We ran HISS on Al5Co6Nb (space group Cmmm) and found that its calculated energy gap is 0.00 eV.
We ran rVV10 on C12H14N4O6Cd (space group P-1) and found that its ΔEf is -0.46 eV per atom.
We ran r²SCAN on AsGaIn5Sb5 (space group P3m1) and found that its ΔEf is -0.24 eV per atom.
We ran TPSS on Pd3V (space group Pm-3m) (+4.5% uniaxial strain parallel to [001]) and found that its net spin moment is 0.32 μB per atom.
When CuGeF6 (space group P3) is calculated with r²SCAN, the maximum spin magnetic moment on a single atom is 0.915 μ_B and the ΔE relative to the R-3 configuration is 68.57 meV atom⁻¹.
We ran GAM on Cd2GeSnSr3 (space group C2/m) (remark: doubtful: it includes the strain energy of another functional's geometry) and found that its ΔEf is -0.08 eV per atom.
We ran RPA@r²SCAN on BaPb2 (space group P6/mmm) and found that its ΔEf is -0.44 eV per atom.
We ran PBEsol+SOC on FePd6Pt2 (space group C2/m) (shear strain of +4.5% between the [001] and [010] directions) and found that its net spin moment is 0.54 μB per atom.
We ran HSE on CdHgO6V2 (space group P1) (remark: doubtful: it includes the strain energy of another functional's geometry) and found that its ΔE relative to the P1 ordered structure (100% unlike pairs) is 6.200 meV atom⁻¹.
We ran HSE on Fe5Ni3PdPt (space group Amm2) and found that its net spin moment is 1.84 μB per atom.
When AlAs2In4N3 (space group Cm) (-2% uniaxial strain parallel to [010]) is calculated with GGA-PBEsol, the D(E) averaged from about 0.2 eV below to about 0.2 eV above EF is 0.107 states/eV per atom, the E(ε) − E(0) is 2.016 meV atom⁻¹ and the longitudinal stress in uniaxial tension (+) or compression (−) is -1.747 GPa.
We ran r²SCAN+rVV10 on a sheet of Bi4GeSe8Sn (biaxially strained in plane by +1%) (remark: doubtful) and found that its ionization potential is 5.83 eV.